DFT (PBE) predicts that half-Heusler MgNiSb has a formation enthalpy of -0.41 eV atom⁻¹.